Computed values

| formula | system | theory | remark | energy of the transition state with respect to the separated reactants [eV] | activation barrier from the adsorbed state [eV] |
|---|---|---|---|---|---|
| amorphous SiO2 surface bearing 4.1 OH groups per nm² | reaction [C2H3O2]* + HfCl4 → Cl* + [C2H3O2]HfCl3 at a full inhibitor layer of acetic acid (bound by AcOH + OH* → C2H3O2* + H2O; 3.4 per nm²), 1.45 nm² cell | rev-vdW-DF2//r2SCAN+rVV10 | not checked against measurements; an unconfirmed saddle; one patch of a glass that a learned potential made; the slab has a lower form | 0.06 | 1.18 |